Calculated properties

According to r2SCAN, a (112̄0)-oriented hexagonal CsPo surface (P6₃/mmc) (t_film = 9.3 Å) (remark: doubtful) has a vacuum work function of 3.2 eV. According to PBEsol, the (100) surface of Zr2FeSi2 (P4/mbm) (9.2 Å film) has a vacuum work function of 3.8 eV. According to MS-B86bl, Ti_V⁰ in a sheet of TiV₂Se₆ (27-atom host supercell) (remark: doubtful) has a vacuum work function of 5.4 eV. At the LDA level, a (010)-oriented monoclinic W₂CoNi surface (C2/m) (t_film = 8.3 Å) shows a vacuum work function of 4.0 eV. According to HISS, a (0001)-oriented rhombohedral MnFe₂Ni₂ surface (R3̄m) (t_film = 4.0 Å) (remark: doubtful: the cells may be in different spin or electronic states, so their differences needn't come from the stated change) has a vacuum work function of 3.6 eV. At the r2SCAN level, a (101̄0)-oriented hexagonal TiCu₂ surface (P6/mmm) (t_film = 10.9 Å) shows a vacuum work function of 4.8 eV. At the HISS level, a (001) film of MgY2Se3 (about 9 Å thick (on the ordered crystal's own axes)) (remark: doubtful: this k-mesh is coarse for a metal) shows a vacuum work function of 2.0 eV. According to HSE06, a (110)-oriented tetragonal Hf₂Zr₂TiN₅ surface (I4mm) (t_film = 4.5 Å) has a vacuum work function of 2.6 eV.